Calculated properties

Within HSE06 hybrid DFT, Na$_2$PbHfSi$_2$O$_8$ (P$\bar{3}$m1, trigonal) is found to have a formation energy from the elements of -2.57 eV/atom.
rock-salt NbC (Fm-3m) (no spin) was studied in r2SCAN meta-GGA, where its formation energy from the elements equals -0.64 eV/atom. Measurements on NbC (NaCl type, Fm-3m) find a formation enthalpy of -0.716 eV/atom (298 K).
Within HSE06 hybrid DFT, CsGeICl$_2$ (Cm, monoclinic) is found to have an average volume per atom of 40.5 Å³ per atom.
Fe2O2(OH)Cl·H2O (P21) was studied in DFT (PBE), where its mass density equals 2.48 g/cm³, its decomposition energy (negative if stable) equals 36 meV/atom and its E$_{coh}$ equals 4.13 eV/atom.
SmCoBi (F$\bar{4}$3m, cubic) was studied in r2SCAN meta-GGA (remark: 4f moments left out), where its maximum local magnetic moment equals 1.46 μ_B, its J$_s$ equals 0.00 T, its absolute value of the spin polarization at E$_F$ equals 0.0 % and its energy gain of the FM state over the most stable alternative spin configuration equals -26 meV per magnetic atom.
Within r2SCAN+rVV10, EuCuSb (P6$_3$/mmc, hexagonal) is found to have a formation energy from the elements of -0.84 eV/atom.
Within r2SCAN+rVV10, Mn$_2$PN$_3$ (Cmc2$_1$, orthorhombic) is found to have a mass density of 4.65 g/cm³, a decomposition energy (negative if stable) of -139 meV/atom and an E$_{coh}$ of 4.87 eV/atom.
CoBe$_4$Si (F$\bar{4}$3m, cubic) was studied in PBEsol with the coupling to phonons, where its electronic specific heat coefficient γ equals 6.04 mJ/(mol K²).
Within HSE06 hybrid DFT, Cu$_3$MoO$_6$ (P1, triclinic) is found to have a calculated min. direct gap of 2.79 eV.
Within r2SCAN meta-GGA, Ti$_2$Nb$_2$C$_3$S (P6$_3$/mmc, hexagonal) is found to have a mass density of 6.14 g/cm³, a decomposition energy (negative if stable) of -7 meV/atom, an E$_{coh}$ of 7.04 eV/atom and a DOS at E$_F$ of 0.30 per eV per atom.
Within r2SCAN meta-GGA, double perovskite barium magnesium rhenium oxide is found to have a calculated min. direct gap of 0.18 eV.
Sr3Ni2O4(PO4)2 (C2/m) was studied in r2SCAN+U, where its mass density equals 4.43 g/cm³, its decomposition energy (negative if stable) equals 65 meV/atom and its DOS at E$_F$ equals 0.32 per eV per atom.
iron(III) fluoride (Pm$\bar{3}$m, cubic) was studied in spin-polarised G0W0 from r2SCAN, where its G0W0 quasiparticle energy of the lowest unoccupied d level measured from E$_C$ (r2SCAN start) equals 0.00 eV.
Within DFT (PBE), Ba2HoAuO6 (Fm-3m) (remark: 4f moments left out) is found to have a net spin moment of 0.00 μB per atom.
Cs3BiBr6 (I4/m) was studied in r2SCAN+rVV10, where its formation energy from the elements equals -1.57 eV/atom.
Within r2SCAN+rVV10, BePdF$_6$ (P$\bar{1}$, triclinic) is found to have a G of 26.4 GPa and an elastic modulus of 64.4 GPa.
InTeI (P3m1) was studied in HSE06 hybrid DFT, where its calculated min. direct gap equals 1.80 eV.
LiYNi$_2$P$_2$ (P$\bar{3}$m1, trigonal) was studied in DFT (PBE), where its mass density equals 5.43 g/cm³, its decomposition energy (negative if stable) equals 4 meV/atom, its E$_{coh}$ equals 4.69 eV/atom and its DOS at E$_F$ equals 0.54 per eV per atom.
orthorhombic Al<sub>2</sub>LuO<sub>6</sub>Y (Pmc2<sub>1</sub>) was studied in DFT (PBE), where its net spin moment equals 0.00 μB per atom.
RbBiSe$_2$ (R$\bar{3}$m, rhombohedral) was studied in DFT (PBE), where its mass density equals 5.68 g/cm³, its decomposition energy (negative if stable) equals -32 meV/atom and its E$_{coh}$ equals 2.92 eV/atom.
Within r2SCAN meta-GGA, NiCoMn$_2$Se$_4$ (I$\bar{4}$, tetragonal) is found to have a maximum local magnetic moment of 4.18 μ_B, a J$_s$ of 0.32 T, an absolute value of the spin polarization at E$_F$ of 100 % and an energy gain of the FM state over the most stable alternative spin configuration of -54.2 meV per magnetic atom.
GdAcO$_3$ (Pnma, orthorhombic) was studied in PBEsol, at 300 K with vibrations, where its atomic volume at 300 K with phonon contributions (PBEsol) equals 16.27 Å³ per atom.
Within r2SCAN meta-GGA, CsK$_2$As (Fm$\bar{3}$m, cubic) is found to have a net spin moment of 0.00 μB per atom.
Within r2SCAN+U, ferric oxide (C2/c, monoclinic) is found to have a maximum local magnetic moment of 3.88 μ_B, a J$_s$ of 0.00 T and an energy gain of the FM state over the most stable alternative spin configuration of -221 meV per magnetic atom. In experiments on Fe2O3 (maghemite), the saturation magnetisation is 0.535 T. In experiments on Fe2O3 (α, corundum, R-3c), the ordered moment is 5 μB (for Fe).